DFT results

When the (114) surface of Pd4Au3In (I4/mmm) is calculated with RPBE (remark: on (114), next to Au, In and Pd), the energy of O2's fragments side by side in RPBE is -0.11 eV.